Simulation summary

Task: estimate the AM05 result for Ac1 Ca1 Ga1 O4 in I4mm, No. 107 (on the lattice of SrAcGaO4).
Answer: calculated smallest valence-to-conduction band gap at the same k-point 3.307 eV